First-principles data

## amorphous InGaZnO4 of low density (5.53 g/cm³), O atom (bonded to 1 In, 1 Ga and 1 Zn; to 2 In, 1 Ga and 1 Zn without the defect; 2.75 Å from the defect) at an O vacancy (charge +2; the missing O was bonded to 2 In and 1 Ga; nearest metals In at 2.1 Å, In at 2.5 Å, Ga at 2.6 Å, Ga at 3.2 Å and Zn at 3.6 Å)
DFT (r2SCAN) results
remark: not checked against measurements; a learned potential made the glass; includes a lasting rearrangement of the glass; without the cell's charged background, about 0.2 eV higher per unit of positive charge; with the core hole its sign may differ
ΔEB(O 1s, initial state) with respect to the pristine-film O average: 0.04 eV
O 1s BE shift (initial state only, same atom, defective minus pristine): -0.18 eV